Computed values

According to r²SCAN, CuAuSn8 (C222) (+1.6% biaxial strain in the (010) plane, other dimensions held) has a nearest-neighbor distance averaged over all atoms of 2.817 Å, a shortest center-to-vertex distance in the Au coordination polyhedron of 2.912 Å and a first-shell Au bond distance (max.) of 2.927 Å.